ZB GaAs, (B_Ga–Va_Ga) defect complex, charge 0, spin 3/2, about Cs symmetry, nucleus: As with 1 B at 2.13 Å and 2 Ga at 2.49 to 2.50 Å, with the most spin by HSE06 (remark: the ground state is unsure) → quadrupole coupling eQVzz/h of ⁷⁵As 81.3 MHz, field-gradient asymmetry η 0.30, net spin on the atom (in its Voronoi cell) 0.581 electrons, net s spin on the atom (in its PAW sphere) 0.016 electrons, net p spin on the atom (in its PAW sphere) 0.292 electrons